Ti₄TaN₄ (titanium tantalum nitride) [I4/m, tetragonal] by MACE-MPA-0 (machine-learned potential) -> elastic constant C44 124.8 GPa, Poisson's ratio (Hill average) 0.251, longitudinal speed of sound in a polycrystal 7.619 km/s, transverse speed of sound in a polycrystal 4.391 km/s, elastic Debye temperature 657.5 K
scheelite-type O₄VY, Vac_Y (q = 0) defect, 24-atom cell, chemical potentials of the pure elements by DFT-PBEsol -> formation energy 14.69 eV